Within LAK ΔSCF on r2SCAN geometries, an In atom (with a share of the trapped electrons; neighbours O at 2.13, 2.25, 2.29 and 2.64 Å; nearest metal In at 2.85 Å; 1.93 Å from the defect) at an O vacancy holding one H (charge -1; as H on metal; the missing O was bonded to 2 In and 1 Ga; nearest metals In at 1.9 Å, Ga at 1.9 Å, In at 2.1 Å, Zn at 3.9 Å and Zn at 3.9 Å) in low-density amorphous InGaZnO₄ (5.53 g/cm³) (remark: not checked against measurements; a learned potential made the glass; metals trap two of the electrons, and in HSE06 such forms are almost never as stable as charge +1; without the cell's charged background, about 0.2 eV higher per unit of positive charge) is found to have an indium 3d core-level binding energy minus its mean value in the film without defects of -0.10 eV.